crystal	case	theory	remark	result
the reaction MoO2Br2* + H* → MoO2Br* + HBr* on Mo(110)	-	harmonic transition-state theory on optB88-vdW//rev-vdW-DF2	the same calculation in rev-vdW-DF2 missed its lab check on barriers; only an estimate, as no saddle converged	common logarithm of the rate constant of the forward reaction in s⁻¹ per site, at 200 °C and unit coverages -10.7; common logarithm of the rate constant of the forward reaction in s⁻¹ per site, at 300 °C and unit coverages -6.3; common logarithm of the rate constant of the forward reaction in s⁻¹ per site, at 400 °C and unit coverages -3.2
elementary step Ru(cyclo[C(CHCH₃)CHCHCHCH])(ads) → Ru(ads) + cyclo[C(CHCH₃)CHCHCHCH](ads) on the Ru(101̄1) surface	-	harmonic transition-state theory on RPBE//rev-vdW-DF2	-	lg(k_fwd/s⁻¹) at 200 °C 7.8; lg(k_fwd/s⁻¹) at 300 °C 8.7; lg(k_fwd/s⁻¹) at 400 °C 9.3; log10 of the reverse rate constant in s⁻¹ at 300 °C, per site at unit coverages 8.1
AlF₃* → AlF₂* + F* on Rh(211)	-	harmonic transition-state theory on r²SCAN+rVV10//rev-vdW-DF2	the same calculation in rev-vdW-DF2 missed its lab check on barriers; the slab's lower magnetic state isn't used	lg(k_fwd/s⁻¹) at 200 °C 4.5; lg(k_fwd/s⁻¹) at 300 °C 6.0; lg(k_fwd/s⁻¹) at 400 °C 7.1; log10 of the reverse rate constant in s⁻¹ at 300 °C, per site at unit coverages 10.6; log10 of the reactive uptake coefficient per gas-surface collision at T = 300 °C 0.0
reaction Ir(MeCp)(cod)* + O* → Ir(cod)* + cyclo[C(CH3)(O)CHCHCHCH]* on Ir(211)	cod: 1,5-cyclooctadiene	harmonic transition-state theory on RPBE//rev-vdW-DF2	the saddle is only one stage's, and another may be higher; a much lower path may exist; DFT didn't follow the whole path	common logarithm of the rate constant of the forward reaction in s⁻¹ per site, at 200 °C and unit coverages -17.5; common logarithm of the rate constant of the forward reaction in s⁻¹ per site, at 300 °C and unit coverages -12.2; common logarithm of the rate constant of the forward reaction in s⁻¹ per site, at 400 °C and unit coverages -8.5; log10 of the reverse rate constant in s⁻¹ at 300 °C, per site at unit coverages -22.8